First-principles data

tBuNH2 adsorbed on hydroxylated anatase TiO2(001), with 4.7 terminal OH per nm², molecularly adsorbed at 0.78 per nm² by r2SCAN+rVV10 (remark: the real surface's reconstruction is left out; at best metastable, as a reacted form is lower in r2SCAN+rVV10) => min. d(N–Ti), adsorbate N to surface Ti 2.25 Å, largest Δd(C-N) on adsorption 0.028 Å
SiH(NMe2)3 adsorbed on bare TiN(100), coverage 0.86 per nm², intact by r2SCAN+rVV10 => min. d(N–Ti), adsorbate N to surface Ti 2.29 Å, min. d(H–Ti), adsorbate H to surface Ti 1.86 Å, min. d(Si–N), adsorbate Si to surface N 1.81 Å, largest Δd(Si-N) on adsorption 0.250 Å, largest Δd(Si-H) on adsorption 0.169 Å, largest Δd(C-N) on adsorption 0.029 Å